First-principles data

Within r2SCAN+rVV10, Cl/RuAl(110) with 16.0 Cl atoms nm⁻² adsorbed on the originally clean surface (1.00 nm² cell) (remark: a rebuilt layer, which a real surface needn't reach; r2SCAN+rVV10's magnetism here may be an artefact; this method missed its lab check on level shifts) is found to have a work function of 6.02 eV and a change in work function from the unmodified surface of 1.19 eV. Within r2SCAN-D4//ωB97X-D3(BJ), the product complex of the gas-phase abstraction Mo((CH3)3CN)2Cl2 + H → Mo((CH3)3CN)2Cl + HCl (doublet) (remark: not checked against measurements) is found to have an enthalpy at 298 K relative to the separated reactants of -38.2 kJ/mol. Ni at an interstitial site in ordered AlSb0.5As0.5 (space group P-4m2, no. 115) (an ordered alloy, with the pure elements as reservoirs) was studied in r2SCAN+rVV10 with HSE06 band edges (remark: a lower state may be missing; not checked against measurements), where its formation energy with Fermi level in mid gap equals 1.19 eV and its most stable charge with Fermi level in mid gap equals 0.00 e. Within r2SCAN+rVV10//rev-vdW-DF2, the reaction Al(dmap)(CH3)2* → Al(dmap)(CH3)* + CH3* on Al/Cu-terminated η2-CuAl(001) (axes b < c < a) (dmap: 1-dimethylamino-2-propoxide) (remark: the same calculation in rev-vdW-DF2 missed its lab check) is found to have an activation barrier from the adsorbed reactant of 0.51 eV and an energy of the transition state relative to the gas-phase reactant of -1.64 eV. Within r2SCAN meta-GGA, an O atom (bonded to 1 In and 3 Zn; 3.87 Å from the defect) at interstitial H (charge -1; as H on metal; nearest metals Zn at 1.6 Å, Zn at 1.8 Å, Zn at 2.2 Å, Zn at 3.3 Å and Zn at 3.3 Å) in a-InZnO (In:Zn = 1:5) (remark: not checked against measurements; a learned potential made the glass; usually not the lowest form at this charge; includes a lasting rearrangement of the glass; without the cell's charged background, about 0.2 eV higher per unit of positive charge; with the core hole its sign may differ) is found to have an initial-state O 1s binding-energy shift (relative to its element's mean in the defect-free film) of -0.01 eV and an initial-state O 1s binding-energy shift (relative to the same atom without the defect) of 0.01 eV. Ir on Al's site in GaAl3P4 (space group P-43m) (an ordered alloy) was studied in HSE06 hybrid DFT (remark: spin-orbit coupling matters here, and is left out; less sure for a partly filled d or f shell; a charge may not be stable), where its transition level above valence band (-1/-2) equals 2.26 eV and its transition level below conduction band (-1/-2) equals 0.05 eV. Within PBEsol on HSE06 geometries, C on O's site next to C on O's site in HfO2 (space group Pca21) (charge -1, spin 1/2, on the O site with 4 Hf at a mean 2.18 Å and the O site with 4 Hf at a mean 2.18 Å, about C1 symmetry, nucleus: Hf with 5 O at 2.07 to 2.22 Å and 2 C at 2.14 to 2.18 Å, 2.18 Å from the atom with the most spin) (remark: the electron may be partly the host's own) is found to have a net spin on the atom (in its Voronoi cell) of -0.003 electrons. Within collision theory for hard spheres 5 Å across, the gas-phase insertion WOF4 + SiHCl → WO(SiHClF)F3 (remark: not checked against measurements; no saddle was found, and the real rate may be far lower; may be far slower at low pressure; a second search found a slower path, over a saddle) is found to have a log10 of an upper bound on the rate constant in cm³ molecule⁻¹ s⁻¹ (100 °C, high-pressure limit) of -9.5, a log10 of an upper bound on the rate constant in cm³ molecule⁻¹ s⁻¹ (200 °C, high-pressure limit) of -9.5, a log10 of an upper bound on the rate constant in cm³ molecule⁻¹ s⁻¹ (300 °C, high-pressure limit) of -9.4 and a log10 of an upper bound on the rate constant in cm³ molecule⁻¹ s⁻¹ (400 °C, high-pressure limit) of -9.4. Within PBEsol on r2SCAN geometries, diffusion of interstitial Ir in Ta4N3 (space group I4/mmm, no. 139) (vacancy-ordered rock-salt structure) (remark: not checked against measurements) is found to have a migration barrier (within the (001) plane) of 3.46 eV, a upper bound on the migration barrier (in all three dimensions) of 5.18 eV and a solution energy at the highest saddle (against bulk Ir) of 8.72 eV. Within HSE06 hybrid DFT, a defect pair of a Hf-on-Y substitution and a N-on-O substitution in cubic Y2O3 (charge +1, spin 1/2, on the Y site with 6 O at a mean 2.28 Å, about C1 symmetry, nucleus: Hf with 5 O at 2.10 to 2.18 Å and 1 N at 2.14 Å, part of the defect, 2.14 Å from the atom with the most spin) (remark: the isotropic part lacks core polarization) is found to have an isotropic ¹⁷⁷Hf hyperfine coupling a of -30.6 MHz and an axial ¹⁷⁷Hf hyperfine coupling b (A∥ = a + 2b) of -0.57 MHz. tetragonal (P42/nmc) HfO2 with Ba on 6.25% of the cation sites and compensating vacancies on 3.12% of the O sites (clamped to the polar phase's (111) plane at +2% biaxial strain, in its own lowest orientation, one quasi-random Hf30Ba2O62 cell) was studied in HSE06 on r2SCAN+rVV10 geometries (remark: not checked against measurements; the tetragonal cell is distorted, and is tetragonal only on average), where its highest filled level relative to the polar Pca21 film's (aligned at the anions) equals -0.09 eV and its lowest empty level relative to the polar Pca21 film's (aligned at the anions) equals 0.10 eV. Within RPBE, NiSi (MnP-type), (011) twin boundary, Co on Ni site (one solute atom per 0.66 nm²) (remark: not checked against measurements) is found to have a Rice-Wang change in the work of separation per solute atom (negative if embrittling) (solute at its most stable site on either fracture surface) of 0.19 eV. C on Si's site next to a vacancy of N in beta-Si3N4 (space group P63/m) (on the N site with 3 Si neighbours at a mean 1.74 Å, net spin 0 μB at charge -1 and 1 μB at charge -2, in a metastable form at charge -1) was studied in HISS + one-dimensional multiphonon theory with HSE06 coupling (remark: depends on where the coupling is taken; such values missed their lab check badly, and real capture can be far faster), where its direct multiphonon capture cross-section at 300 K (electron capture at charge -1) equals 2.5e-21 cm². The reaction C=C + NH3 → C(NH2)-CH of one molecule with one C=C bond in C96H54 model of a-C:H at 36 at% H (at one 1.35 Å bond picked as typical, with the attacked C bonded to 3 C, and the double bond's other C to 1 H and 2 C at angles of 120° and 124° to the bond) was studied in r2SCAN+rVV10 (remark: not checked against measurements; the glass is a bond-switching model), where its energy of the molecule beside the bond before it reacts (relative to the free gas and the empty glass) equals -0.47 eV. Within optB88-vdW//rev-vdW-DF2, Pt(CH3)3Cp adsorbed on Si-terminated PtSi(011) (axes b < a < c) precovered with 17.7 Pt per nm² (1.58 nm² cell) (remark: the same calculation in rev-vdW-DF2 missed its lab check on clean surfaces) is found to have a formation energy (against Pt(CH3)3Cp(g)) of -2.05 eV. Within ωB97M-V/SMD//B3LYP-D4, HF2⁻-induced splitting of Ge(OH)3-OGe(OH)3 (GeO2 model cluster) at its Ge–O bond under aqueous conditions (4 further explicit waters, etchant at 1 mol/L, associative path) (remark: this method missed its lab check; the change with temperature is unreliable) is found to have a Gibbs energy barrier at 80 °C (largest rise from the reactants or any minimum reached first) of 36.4 kJ/mol and a log10 of the Eyring rate per bond in s⁻¹ (80 °C, 1 mol/L of etchant) of 7.5. HCOOH* → CHOH* + O* on Cp-precovered Rh(211) (1.7 Cp/nm²) (1.78 nm² cell) was studied in rev-vdW-DF2 (remark: this method missed its lab check on clean surfaces' barriers; the barrier may be too high, as the path starts above the reactants' lowest state; the search may have missed a lower arrangement of the layer), where its activation barrier from the adsorbed reactant equals 1.12 eV and its reverse activation barrier from the separately adsorbed products equals 1.39 eV. Within r2SCAN meta-GGA, substitutional La on the W site in amorphous W4N (mean over sites) (remark: a learned potential made the glass) is found to have a Bader charge of La of 0.79 e, a Bader volume of La of 18.2 Å³, a magnetic moment of La of 0 μB and a distance from La to its nearest atom of 2.50 Å. the reaction H2* → 2 H* on Si-terminated NiSi2(111) precovered with 13.0 Ni per nm² (1.15 nm² cell) was studied in harmonic transition-state theory on rev-vdW-DF2 (remark: this method missed its lab check on clean surfaces' barriers), where its log10 of the forward rate constant in s⁻¹ (200 °C) equals 8.2, its log10 of the forward rate constant in s⁻¹ (300 °C) equals 9.0, its log10 of the forward rate constant in s⁻¹ (400 °C) equals 9.5, its log10 of the backward rate constant in s⁻¹ (300 °C, per site at unit coverages) equals 11.5 and its log10 of the reaction probability per collision from the gas (300 °C) equals -1.0. an unsupported (0001) nanosheet of 6 cation layers taken from the wurtzite polymorph of AlN (P6_3mc) (2×2 cell, with 1 × (OH⁻ added on the positive face and H⁺ added on the negative face) per 33 Å² cell) was studied in r2SCAN+rVV10 (remark: not checked against measurements; it may have no barrier to the lower form; only metastable), where its mean bond length in cation layer 1 (counted from the polarization's positive face) equals 1.899 Å, its mean bond length in cation layer 2 (counted from the polarization's positive face) equals 1.865 Å, its mean bond length in cation layer 3 (counted from the polarization's positive face) equals 1.855 Å, its mean bond length in cation layer 4 (counted from the polarization's positive face) equals 1.844 Å, its mean bond length in cation layer 5 (counted from the polarization's positive face) equals 1.843 Å and its mean bond length in cation layer 6 (counted from the polarization's positive face) equals 1.841 Å. Within HSE06 ΔSCF on r2SCAN+rVV10 geometries, a surface O atom (bonded to H and Si, and to Ga of the adsorbate; donating an H bond to O; 0.1 Å below the adsorbate-free surface's top heavy atom) beside the adsorbed product of the step O-GaEt2* + NH3 → O-GaEt(NH2)* + C2H6 (earlier: GaEt3 binds at O-H and loses Et as C2H6) on low-cristobalite SiO2 (101) facet terminated by single silanols at 4.9/nm² (coverage 0.61 per nm²) (remark: its lab check passed, but had no case like this; the product may have lower forms) is found to have a core-level O 1s binding energy (from the vacuum level of the adsorbate-free surface, calibrated to one measured line) of 539.31 eV and a core-level O 1s binding-energy shift (relative to the substrate's own line) of 1.36 eV. a near-interface Al-O bond (regular, non-defective) in the Al2O3/In0.5Ga0.5As(110) stack (1.8 Å into the amorphous Al2O3 from interface 1, the upper (110) face of In0.5Ga0.5As against Al2O3, total charge 0, reaction: Al-O + H2 → Al-H + H-O) was studied in HISS + transition-state theory with a kT/h prefactor (remark: one path at one site in one model; may include a change elsewhere in the stack; not checked against measurements), where its log10 of the zero-point-corrected forward rate per second (at 125 °C) equals 3.4 and its log10 of the zero-point-corrected forward rate per second (at 400 °C) equals 7.5. An ordered monolayer of the thiol C7H8S (R-SH → RS* + ½ H2, R = benzyl) on clean Pt(111) (4.28 molecules per nm², 2 per cell) was studied in rev-vdW-DF2 (remark: not checked against measurements), where its reaction energy per molecule (from the uncoated surface and the gas, negative if favourable) equals -1.90 eV, its reaction energy per area (from the uncoated surface and the gas, negative if favourable) equals -8.1 eV/nm² and its work function of the uncoated surface equals 5.99 eV. Within LAK on r2SCAN geometries, an In atom (neighbours O at 2.07, 2.09, 2.11, 2.13 and 2.36 Å; nearest metal In at 3.26 Å; 1.96 Å from the defect) at an O vacancy with one H 3.2 Å away (charge 0; as H on metal; the missing O was bonded to 4 In; the metals nearest to the vacant site are In at 1.9 Å, In at 2.0 Å, In at 2.4 Å, In at 3.8 Å and In at 3.8 Å) in a-InGaO (In:Ga = 3:1) (remark: a learned potential made the glass; it may ionize in a larger cell; this form is never the stable one in HSE06) is found to have a net s spin on the atom (in its PAW sphere) of 0.014 electrons, a net p spin on the atom (in its PAW sphere) of 0.012 electrons and a net d spin on the atom (in its PAW sphere) of 0.007 electrons. Within r2SCAN on HSE06 geometries, a Rh-on-Ti substitution in antiferrodistortive SrTiO3 (charge 0, spin 1/2, about C1 symmetry, nucleus: O with 1 Rh at 1.94 Å, 1 Ti at 2.01 Å and 2 Sr at 2.64 to 2.66 Å, 1.94 Å from the atom with the most spin) (remark: some of the distortion may be the host's own) is found to have a quadrupole coupling eQVzz/h of ¹⁷O of -5.23 MHz and a net spin on the atom (in its Voronoi cell) of 0.098 electrons. Within harmonic transition-state theory on optB88-vdW//rev-vdW-DF2, the reaction CH3CH2OH* → CH2CH2OH* + H* on Ru(0001) precovered with 1.3 cod per nm² (1.59 nm² cell, cod: 1,5-cyclooctadiene) (remark: the same calculation in rev-vdW-DF2 missed its lab check on clean surfaces' barriers; any barrier to entering the layer is left out) is found to have a log10 of the reaction probability per collision from the gas (300 °C, if the layer doesn't block it) of -4.2. Within r2SCAN on HSE06 geometries, a Ni-on-Al substitution in alpha-Al2O3 (space group R-3c, no. 167) (charge -1, spin 1, about C3 symmetry, nucleus: O with 3 Al at 1.81 to 1.92 Å and 1 Ni at 1.98 Å, 1.98 Å from the atom with the most spin, mean of 6 alike) (remark: in a test radical the isotropic part was over 25% off the all-electron value) is found to have an isotropic ¹⁷O hyperfine coupling a of -22.1 MHz and an axial ¹⁷O hyperfine coupling b (A∥ = a + 2b) of -5.63 MHz. Within HSE06 hybrid DFT, a defect pair of a Nb-on-Zr substitution and a Si-on-Zr substitution in baddeleyite (ZrO2) (charge -1, spin 1, about C1 symmetry, nucleus: O with 3 Zr at 2.13 to 2.25 Å and 1 Nb at 2.21 Å, 2.21 Å from the atom with the most spin) is found to have an isotropic ¹⁷O hyperfine coupling a of 1.75 MHz, an axial ¹⁷O hyperfine coupling b (A∥ = a + 2b) of 1.48 MHz, a quadrupole coupling eQVzz/h of ¹⁷O of -0.97 MHz, a field-gradient asymmetry η of 0.42, a net spin on the atom (in its Voronoi cell) of 0.055 electrons and a net s spin on the atom (in its PAW sphere) of -0.001 electrons. Within r2SCAN meta-GGA, Ta diffusion along the coincidence interface of Ru(0001) with Si-terminated 3C-SiC(111) (matched at 4:3 surface cells, rotated by 30°, SiC strained by 1.4% and 1.4%) (remark: this method missed its lab check; an idealized interface) is found to have a migration barrier of the pair of substitutional Ta and a vacancy on Ru sites (along [2-1-10]) of 2.71 eV and a migration barrier of the pair of substitutional Ta and a vacancy on Ru sites (along [01-10]) of 2.71 eV. Within transition-state theory on r2SCAN+rVV10, the reaction Zn(C2H5)2(g) + H* → ZnC2H5* + C2H6(g) (exchange with a surface group; the molecule's C atom bonds to the surface group's H atom, and the rest of the molecule stays on the surface) at a surface P atom on hydrogen-covered In0.5Ga0.5P(001)-(2×2) surface (one H on each dimer, 1.28 nm² cell) (remark: not checked against measurements; one random arrangement of the alloy) is found to have a log10 of the rate of crossing the barrier in s⁻¹ (from the gas at 1 Torr, per free site, 400 °C) of 1.5, a log10 of the rate of crossing the barrier in s⁻¹ (from the gas at 1 Torr, per free site, 550 °C) of 1.5, a log10 of the rate of crossing the barrier in s⁻¹ (from the gas at 1 Torr, per free site, 700 °C) of 1.6, a log10 of the rate constant of crossing the barrier in s⁻¹ (from the adsorbed state, 400 °C) of 7.6, a log10 of the rate constant of crossing the barrier in s⁻¹ (from the adsorbed state, 550 °C) of 8.5 and a log10 of the rate constant of crossing the barrier in s⁻¹ (from the adsorbed state, 700 °C) of 9.2. Within r2SCAN on HSE06 geometries, a Cr-on-Si substitution in sinoite (Si2N2O) (charge 0, spin 1, about C1 symmetry, nucleus: Cr with 1 O at 1.73 Å and 3 N at 1.82 to 1.84 Å, part of the defect and with the most spin) (remark: not checked against measurements) is found to have a quadrupole coupling eQVzz/h of ⁵³Cr of -4.49 MHz. Within r2SCAN-D4/SMD//B3LYP-D4, HCl-induced splitting of MoO2(OH)-OMoO2OH (MoO3 model cluster) at its Mo–O bond under aqueous conditions (3 further explicit waters, etchant at 1 mol/L, its parts already together, a path on which the metal first binds the new group) (remark: this method missed its lab check; includes the metal's uptake of water; the metal may hold too few waters; forms with a further bridge, which can be much lower, were left out) is found to have a Gibbs energy of the reactant complex relative to the separated reactants (25 °C) of -6.9 kJ/mol, a Gibbs energy of the first transition state relative to the separated reactants (Mo-Cl forms, 25 °C) of 13.4 kJ/mol, a Gibbs energy of the intermediate relative to the separated reactants (with the bond whole and a new group other than water on the metal, 25 °C) of -14.2 kJ/mol, a Gibbs energy of the second transition state relative to the separated reactants (Mo-O breaks and H transfer, 25 °C) of 20.5 kJ/mol and a Gibbs energy of the product complex relative to the separated reactants (25 °C) of 7.4 kJ/mol.